DFT results

r²SCAN gives the Ta-Nb-Ir compound Ta2NbIr (space group No. 40) a real permittivity ε′ at 633 nm of 3.1 and an absorptive part ε2 of the complex permittivity for 633 nm light of 39. r²SCAN gives the La-Al compound LaAl4 (space group No. 139) a real permittivity ε′ at 633 nm of -3.1 and an absorptive part ε2 of the complex permittivity for 633 nm light of 26.